First-principles data

Q: What does r2SCAN ΔSCF give for a Zn atom (neighbours O at 1.92, 1.93 and 1.98 Å; H at 1.75 Å; nearest metal Ga at 2.96 Å; 1.75 Å from the defect) at an O vacancy holding two H (charge 0; as two H on metals; the missing O was bonded to 4 In; nearest metals In at 2.1 Å, In at 2.2 Å, In at 2.4 Å, In at 2.6 Å and In at 3.8 Å) in amorphous phase of In-Ga-Zn-O with 3:1:1 cation stoichiometry (remark: not checked against measurements; a learned potential made the glass; the structure isn't a minimum in HSE06)?
A: The Zn 2p core-level binding energy shift relative to the Zn average in the defect-free film is 0.09 eV.

Task: estimate the r2SCAN ΔSCF result for a Zn atom (neighbours O at 1.94, 1.97, 2.01 and 2.17 Å; H at 1.85 Å; nearest metal Zn at 2.91 Å; 1.85 Å from the defect) at an O vacancy with one H 2.6 Å away (charge -1; as H on metal; the missing O was bonded to 1 In, 1 Ga and 2 Zn; the metals nearest to the vacant site are Ga at 1.6 Å, In at 1.7 Å, Zn at 2.2 Å, Zn at 2.3 Å and Zn at 3.6 Å) in amorphous phase of In-Ga-Zn-O with 2:1:1 cation stoichiometry (remark: not checked against measurements; a learned potential made the glass; metals trap two of the electrons, and in HSE06 such forms are almost never as stable as charge +1; without the cell's charged background, about 0.2 eV higher per unit of positive charge).
Answer: Zn 2p core-level binding energy shift relative to the Zn average in the defect-free film -0.24 eV

Q: What does HSE06 ΔSCF give for a Zn atom (bonded to 3 O at 1.89 to 1.97 Å and 1 F at 2.14 Å; bonded to the added F; 4.2 Å into the amorphous InGaZnO4 from the interface) at an O vacancy with added F (charge +1; 3.5 Å into the amorphous InGaZnO4 from the interface) in a stack of amorphous SiO2 on amorphous InGaZnO4 (model 2) (remark: atoms' shifts narrowly missed their lab check; one small model of the interface)?
A: The core-level shift (CLS) of Zn 2p from its mean binding energy inside the pristine (defect-free) amorphous InGaZnO4 is 0.96 eV.

Task: estimate the HSE06 ΔSCF on r2SCAN geometries result for a Zn atom (with a share of the trapped electrons; neighbours O at 2.10, 2.12 and 2.14 Å; nearest metal Ga at 2.43 Å; 4.0 Å from the defect) at interstitial H (charge -1; as a hydroxyl; nearest metals Ga at 2.4 Å, Zn at 2.7 Å, Ga at 2.8 Å, Ga at 3.0 Å and Ga at 3.0 Å) in a-Ga-Zn-O (cation ratio Ga:Zn = 2:1) (remark: not checked against measurements; a learned potential made the glass; metals trap two of the electrons; without the cell's charged background, about 0.2 eV higher per unit of positive charge).
Answer: Zn 2p core-level binding energy shift relative to the Zn average in the defect-free film 0.12 eV